DFT results

Task: estimate the PBE+D3 result for La6ZnSnC2 in P4/mmm.
Answer: electronic density of states near the Fermi level (within about 0.2 eV) 0.879 states/eV per atom

Q: What does r²SCAN give for Lu1 Ta1 Y1 Zr1 in No. 25 ((001) biaxial strain, ε<sub>∥</sub> = -2.25%, ε<sub>⊥</sub> = 0)?
A: The electronic density of states near the Fermi level (within about 0.2 eV) is 0.967 states/eV per atom, the mean carrier speed at the Fermi energy is 2.666 10⁵ m/s, the total energy per atom referenced to zero strain is 16.14 meV per atom and the mean in-plane stress σ<sub>∥</sub> (positive = tensile) is -4.499 GPa.

Q: What does LDA (VWN) give for S2 Ti1 in No. 164 (+2.4% biaxial strain parallel to (0001)) (remark: doubtful)?
A: The electronic density of states near the Fermi level (within about 0.2 eV) is 0.179 states/eV per atom.

Task: estimate the GGA-PBE result for WNbVSi6 in P2 (-1.6% uniaxial strain along [001]).
Answer: electronic density of states near the Fermi level (within about 0.2 eV) 0.390 states/eV per atom, total energy per atom referenced to zero strain 4.025 meV per atom and stress along the uniaxial loading direction (positive for tension) -5.729 GPa